Formula; Symmetry; experimental value; Theory; Bulk modulus in the Reuss approximation at T = 300 K from the r2SCAN meta-GGA [GPa]
Rb2LuSi4O10F; P21/m; -; r2SCAN, Reuss's bound at 300 K; 52.7
SrCu2S2; I4/mmm; -; r2SCAN, Reuss's bound at 300 K; 69.7
Mo6Be2C7; R-3m; -; r2SCAN, Reuss's bound at 300 K; 323.3
antifluorite Mg₂C; -; bulk modulus = 87 GPa (cubic); r2SCAN, Reuss's bound at 300 K; 93
Cu₂BeSiS₄; No. 121; -; r2SCAN, Reuss's bound at 300 K; 89.7
Ti3Mo2Si3C; P63/mcm; -; r2SCAN, Reuss's bound at 300 K; 195.5
high-pressure delta-V₂O₅; -; V2O5 (Pmmn): bulk modulus = 50 GPa; r2SCAN, Reuss's bound at 300 K; 114.5
LaRu4P12; Im-3; bulk modulus = 172 GPa (filled skutterudite); r2SCAN, Reuss's bound at 300 K; 167.3
TmZn₅; No. 191; -; r2SCAN, Reuss's bound at 300 K; 88.3
KNbS₂; No. 194; -; r2SCAN, Reuss's bound at 300 K; 74
Li₄TiGeO₆; No. 8; -; r2SCAN, Reuss's bound at 300 K; 66.1
dolomite-type BaSn(BO₃)₂; -; -; r2SCAN, Reuss's bound at 300 K; 96
chalcopyrite LiInS₂; -; -; r2SCAN, Reuss's bound at 300 K; 38
KMgBS₃; No. 198; -; r2SCAN, Reuss's bound at 300 K; 26.7
BaLa2ZnO5; I4/mcm; -; r2SCAN, Reuss's bound at 300 K; 111.8
chalcopyrite CaGeN₂; -; -; r2SCAN, Reuss's bound at 300 K; 106.1